According to PET-OMat-S (machine-learned potential), Zn substituting for Au in KAuSe in Cmcm (1 in 8) has a ΔE_sub of 0.56 eV.